## unsupported (100) nanosheet comprising 6 cationic layers of orthorhombic Pca21-HfO2, Ps ∥ c, 1×2 supercell, clean faces, 1 Zr-for-Hf substitution(s) per 51 Å², located in the middle layers
one-shot HSE06 on r2SCAN+rVV10 orbitals and geometries results
remark: not checked against measurements
solution energy (taking up monoclinic ZrO2 and giving off monoclinic HfO2): -0.023 eV per Zr